First-principles data

We ran AM05 on Ni4Bi3AsP4 (P1) (remark: doubtful: it includes the strain energy of another functional's geometry) and found that its energy relative to the composition-weighted average of NiAsP and NiBiP in their Pca21 forms is 33.47 meV atom⁻¹.

When Ni2BiAsP2 (P2_1) is calculated with DFT-r2SCAN (remark: doubtful: it includes the strain energy of another functional's geometry), the energy relative to the composition-weighted average of NiAsP and NiBiP in their Pca21 forms is 44.66 meV atom⁻¹.